| formula | space group | system | method | remark | result |
|---|---|---|---|---|---|
| adlayer of atomic Cu on Al/Cu-terminated η2-CuAl(001) (axes b < c < a) | - | cell cross-section 1.23 nm^2 | r2SCAN+rVV10//rev-vdW-DF2 | not checked against measurements; lies above a mixture of thinner and denser layers in rev-vdW-DF2 | average formation energy per adsorbed species at 2.4 per square nanometre, referred to solid copper 0.27 eV; average formation energy per adsorbed species at 4.1 per square nanometre, referred to solid copper 0.20 eV; average formation energy per adsorbed species at 10.6 per square nanometre, referred to solid copper 0.15 eV; average formation energy per adsorbed species at 12.2 per square nanometre, referred to solid copper 0.16 eV; average formation energy per adsorbed species at 14.6 per square nanometre, referred to solid copper 0.16 eV; average formation energy per adsorbed species at 16.2 per square nanometre, referred to solid copper 0.17 eV |
| amorphous In-Zn oxide (In:Zn = 1:3) | - | Zn atom (bonded to 4 O; 3.19 Å from the defect) at interstitial H (charge -1; as H on metal; nearest metals In at 1.8 Å, Zn at 2.5 Å, Zn at 2.6 Å, Zn at 2.7 Å and Zn at 3.2 Å) | LAK on r2SCAN geometries | such values missed their lab check; a learned potential made the glass; usually not the lowest form at this charge | ⁶⁷Zn quadrupolar coupling constant C_Q -24.4 MHz |
| α-Al2O3(0001) hydroxylated to 15.3 bridging OH/nm² | - | reaction O-H* + O-Ga(OH)2* → (O)2Ga(OH)* + H2O (condensation; following O-H* + GaMe3 → O-GaMe2* + CH4 and then O-GaMe2* + H2O → O-GaMe(OH)* + CH4 and then O-GaMe(OH)* + H2O → O-Ga(OH)2* + CH4; the grafted Ga is bonded to one O and one OH of the surface), slab area 1.37 nm² per cell | r2SCAN+rVV10 | - | slab HOMO energy vs. vacuum before reaction -5.74 eV; E_LUMO of the slab vs. vacuum (before the step) -0.87 eV; transition-state shift in the cell's outward dipole with respect to the surface before the reaction step -0.36 e Å |
| SiH2N(CH3)2–H bond-breaking step SiH3N(CH3)2* → SiH2N(CH3)2* + H* on Si-terminated CoSi2(111) with 3.4 acac nm⁻² preadsorbed | - | 1.49 nm² cell, acac: acetylacetonate | optB88-vdW//rev-vdW-DF2 | the same calculation in rev-vdW-DF2 missed its lab check on clean surfaces' barriers; the surface itself rearranges; the layer rearranges into a lower form than its reference; an adsorbed state may be short-lived; it may split as it lands; the layer has a lower arrangement that the search missed; counts from the reactant's rearranged layer; the top may be too high, as its layer is in a higher form than the reactant's | transition-state energy relative to the adsorbed reactant 1.07 eV |
| amorphous-phase La2Si2O7 | - | one triplet O2 molecule, most stable site in a single supercell, center 1.63 Å from the nearest unperturbed host atom, shortest guest–host distance d(O–O) = 2.64 Å | rev-vdW-DF2 on r2SCAN+rVV10 geometries | not checked against measurements; a learned potential made the glass; bonds of the glass change; the search can miss sites where the gas takes an electron or reacts | solution energy (relative to the free gas, negative if bound) 0.57 eV |
| alpha-quartz germanium dioxide | P3121 | silicon substituting for germanium neighboring yttrium substituting for germanium (Si_Ge–Y_Ge), defect charge of -1 | r²SCAN | - | Bader charge of one O atom 3.4 Å from the defect center -1.31 e; Bader charge of one Ge atom 3.5 Å from the defect center 2.54 e; mean QTAIM charge q(O) of 2 atoms 3.5 Å from the centre of the defect -1.27 e; Bader charge of one Ge atom 3.7 Å from the defect center 2.51 e; Bader charge of one Ge atom 3.8 Å from the defect center 2.48 e; Bader charge of one Ge atom 4.0 Å from the defect center 2.52 e |
| gas-phase abstraction reaction of RuH2(PF3)4 with CH3 to give RuH(PF3)4 and CH4 | - | - | ωB97X-D3(BJ) | - | Ru Hirshfeld charge (first product) -0.03 e; interatomic distance R(C-H) of the newly created bond in the second product 1.10 angstrom; C-H Mayer BO (bond formed, product 2) 1.00; q(C) (Hirshfeld, second product) -0.17 e |
| gaseous ScCl2(NMe2) | - | name: dichloro(dimethylamido)scandium | ωB97X-D3(BJ) | - | Hirshfeld charge on Sc 0.69 e; Hirshfeld charge on each Cl atom -0.28 e; Hirshfeld group charge q(NMe₂) -0.13 e |